1. gaseous BCl(OH)2, name: chlorodihydroxyborane: ωB97X-D3(BJ) Hirshfeld charge on the B atom 0.27 e, Hirshfeld charge on the Cl atom -0.13 e, Hirshfeld charge on each hydroxo ligand -0.07 e
2. gaseous BF3(thf), name: trifluoro(tetrahydrofuran)boron: ωB97X-D3(BJ) Hirshfeld charge on the B atom 0.25 e, least positive Hirshfeld charge on one F atom -0.22 e, most positive Hirshfeld charge on one F atom -0.21 e, Hirshfeld charge on the tetrahydrofuran ligand 0.38 e
3. gaseous BCl(NEt2)⁻, singlet, anion of: chloro(diethylamido)boron: ωB97X-D3(BJ) Hirshfeld charge on the B atom -0.35 e, Hirshfeld charge on the Cl atom -0.33 e, Hirshfeld charge on the diethylamido ligand -0.32 e
4. gaseous BH(PH3)⁻, doublet, anion of: hydrido(phosphine)boron: ωB97X-D3(BJ) Hirshfeld charge on the B atom -0.62 e, Hirshfeld charge on the lone H on the central B -0.14 e, Hirshfeld charge on the phosphine ligand -0.24 e, Hirshfeld spin population on the B atom 0.57, Hirshfeld spin population on the lone H on the central B 0.04, Hirshfeld spin population on the phosphine ligand 0.38
5. gaseous BH(OMe)2⁺, doublet, cation of: dimethoxyborane: ωB97X-D3(BJ) Hirshfeld charge on the B atom 0.35 e, Hirshfeld charge on the lone H on the central B 0.01 e, least positive Hirshfeld charge on one methoxo ligand 0.11 e, most positive Hirshfeld charge on one methoxo ligand 0.53 e, Hirshfeld spin population on the B atom 0.02, Hirshfeld spin population on the lone H on the central B 0.02
6. gaseous B(NH2)2⁺, singlet, cation of: diamidoboron: ωB97X-D3(BJ) Hirshfeld charge on the B atom 0.50 e, Hirshfeld charge on each amido ligand 0.25 e
7. gaseous BF(OH)2, name: fluorodihydroxyborane: ωB97X-D3(BJ) Hirshfeld charge on the B atom 0.34 e, Hirshfeld charge on the F atom -0.17 e, least positive Hirshfeld charge on one hydroxo ligand -0.09 e, most positive Hirshfeld charge on one hydroxo ligand -0.08 e
8. gaseous BMeBr2, name: dibromo(methyl)borane: ωB97X-D3(BJ) Hirshfeld charge on the B atom 0.14 e, Hirshfeld charge on the methyl ligand -0.03 e, Hirshfeld charge on each Br atom -0.05 e
9. gaseous BH(AsH3)⁻, doublet, rearranged, anion of: (arsine)hydridoboron: ωB97X-D3(BJ) Hirshfeld charge on the B atom -0.32 e, Hirshfeld spin population on the B atom 0.67
10. gaseous BMe(PH3)⁻, doublet, anion of: methyl(phosphine)boron: ωB97X-D3(BJ) Hirshfeld charge on the B atom -0.51 e, Hirshfeld charge on the methyl ligand -0.28 e, Hirshfeld charge on the phosphine ligand -0.21 e, Hirshfeld spin population on the B atom 0.48, Hirshfeld spin population on the methyl ligand 0.09, Hirshfeld spin population on the phosphine ligand 0.43
11. gaseous BF(OH2)⁺, doublet, cation of: aquafluoroboron: ωB97X-D3(BJ) Hirshfeld charge on the B atom 0.46 e, Hirshfeld charge on the F atom -0.05 e, Hirshfeld charge on the aqua ligand 0.59 e, Hirshfeld spin population on the B atom 0.83, Hirshfeld spin population on the F atom 0.06, Hirshfeld spin population on the aqua ligand 0.1
12. gaseous BMe(NMe3), name: methyl(trimethylamine)boron: ωB97X-D3(BJ) Hirshfeld charge on the B atom -0.23 e, Hirshfeld charge on the methyl ligand -0.13 e, Hirshfeld charge on the trimethylamine ligand 0.35 e